Computed values

compound  symmetry  case  theory  remark  surface energy [J/m²]  experimental value
α-cristobalite SiO2  P41212  (100) surface, 5.0 Å film  non-SCC DFTB (tight binding)  -  0.88  SiO2 (amorphous): mean surface energy 0.259 J/m² (296 K, heat of solution)
Mg2ZnO3  C2/m  (010) surface, 13.6 Å film  rigid-ion Morse (force field)  -  1.99  -
tetragonal barium cobalt arsenide BaCo₂As₂  #139  (101) face, 7.3-Å-thick slab  PBE  doubtful: it includes the strain energy of another functional's geometry  0.80  -
SiTiN2  R-3m  (11-20) surface, 5.6 Å film  LDA  doubtful: it includes the strain energy of another functional's geometry  2.79  -
ZrTiNbN3  Imm2  (010) surface, 8.9 Å film  SevenNet-0 (machine-learned potential)  -  0.99  -
trigonal indium gallium aluminum phosphide InGaAlP₃  #156  (112̄0) face, 6.0-Å-thick slab  MACE-MPA-0 (machine-learned potential)  -  0.66  -
rhombohedral ordered Mg₀.₅Hg₀.₅S  #160  (112̄0) face, 6.1-Å-thick slab  PET-MAD-S 1.6 (machine-learned potential)  -  0.48  -
beta-copper mercury iodide  -  (101) face, 5.4-Å-thick slab  LDA  -  0.27  -
BSbO4  I-4  (100) surface, 12.0 Å film  rSCAN  doubtful: it includes the strain energy of another functional's geometry  1.26  -
TiMo5  P2/m  (100) surface, 5.5 Å film  MACE-MPA-0 (machine-learned potential)  -  3.19  -
hexagonal strontium aluminum germanide SrAlGe  #187  (112̄0) face, 10.8-Å-thick slab  PET-MAD-S 1.6 (machine-learned potential)  -  0.88  -
orthorhombic lead zirconium sulfide PbZrS₃  #62  (010) face, 7.4-Å-thick slab  LDA  -  0.66  -
MnP-type nickel monosilicide  #62  (001) face, 5.6-Å-thick slab  r2SCAN  -  2.00  -
ScGaO3  C2/m  (100) surface, 12.5 Å film  PBEsol  -  0.61  -
ScNb2VB4  Amm2  (010) surface, 5.0 Å film  PBE  -  3.16  -
CuPt-ordered Ga2PAs  R3m  (11-20) surface, 9.8 Å film  PBEsol+D3(BJ)  doubtful: it includes the strain energy of another functional's geometry  1.09  -
rhombohedral zirconium niobium carbide ZrNbC₂  #166  (112̄0) face, 6.4-Å-thick slab  r2SCAN  -  3.23  -
cubic molybdenum  #229  (110) face, 17.6-Å-thick slab  PBE  doubtful: it includes the strain energy of another functional's geometry  2.89  Mo (bcc, Im-3m): mean surface energy 2.2 J/m²
anatase TiO2  I41/amd  (110) surface, 4.0 Å film  RPBE  doubtful: it includes the strain energy of another functional's geometry  1.20  TiO2 (anatase, I41/amd): mean surface energy 0.7 J/m²
cubic intermetallic ScPdZnAl  #216  (110) face, 4.5-Å-thick slab  PBE  -  1.16  -
rhombohedral intermetallic CoPd  #166  (112̄0) face, 4.0-Å-thick slab  LDA  doubtful: it includes the strain energy of another functional's geometry  2.58  -
monoclinic ZrO2  P21/c  (001) surface, 10.4 Å film  PET-OMat-S (machine-learned potential)  -  1.23  ZrO2 (monoclinic, P21/c): mean surface energy 2.9 J/m² (surface enthalpy, hydrated surface, averaged over facets, calorimetry on nanoparticles)
tetragonal intermetallic MnAu₂  #139  (001) face, 4.3-Å-thick slab  PET-OMat-S (machine-learned potential)  -  1.06  -
cubic praseodymium  #225  (111) face, 5.2-Å-thick slab  PBEsol  -  1.07  -